rev-vdW-DF2 gives a Nb-on-Ta substitution in TaWGe in P31m (1 in every 9 substituted) (remark: doubtful: it includes the strain energy of another functional's geometry) a substitution energy E_sub of -0.13 eV.
DFT-PBEsol predicts that an As-on-Sb substitution (8-fold site) in NaInSb in P1 (1 in every 12 substituted) has a substitution energy E_sub of -0.17 eV.
PET-OMAD-S (machine-learned potential) predicts that a Cd-on-Ag substitution in TiMo₅IrAg in Pmm2 (1 in every 4 substituted) has a substitution energy E_sub of -0.15 eV.
DFT-HSE06 gives an Au-on-Ag substitution in Ag₃NO₃Se in R3c (1 in every 12 substituted) a substitution energy E_sub of 0.39 eV.
rev-vdW-DF2 predicts that a Sb-on-S substitution (site 1 of 7) in Mo₂V₂S₇Se in P1 (1 in every 14 substituted) (remark: doubtful: it includes the strain energy of another functional's geometry) has a substitution energy E_sub of 2.05 eV.
PET-OMat-S (machine-learned potential) predicts that a Cr-on-Si substitution (site 1 of 2) in diplatinum silicide (Pt₂Si) in P31m (1 in every 9 substituted) has a substitution energy E_sub of 2.29 eV.
MACE-MPA-0 (machine-learned potential) predicts that an Ag-on-Cu substitution (3-fold site) in Ca₂LaCu₄Si₄ in C2/m (1 in every 12 substituted) has a substitution energy E_sub of 0.29 eV.
PET-MAD-S 1.6 (machine-learned potential) predicts that P substituting for C (next to 3 Ta and 3 Ti) in Ti2TaAlC2 in P-3m1 (1 in 16) has a substitution energy E_sub of 1.45 eV.
r²SCAN+rVV10 predicts that an As-on-S substitution (site 1 of 3) in Cd₅Zn₃S₃Se₅ in P3m1 (1 in every 9 substituted) has a substitution energy E_sub of 2.35 eV.
DFT-PBEsol gives a Hf-on-In substitution in In₂GaAs₂Sb in I4̄m2 (1 in every 10 substituted) a substitution energy E_sub of 0.76 eV.
PET-OMAD-S+D3(BJ) (machine-learned potential) predicts that a Sc-on-Mg substitution (12-fold site) in magnesium heptaboride (MgB₇) in Imma (1 in every 4 substituted) has a substitution energy E_sub of -1.98 eV.
DFT-PBEsol gives a Sb-on-Sn substitution in Ti₅Ga₂Sn in Fmmm (1 in every 4 substituted) a substitution energy E_sub of -0.60 eV.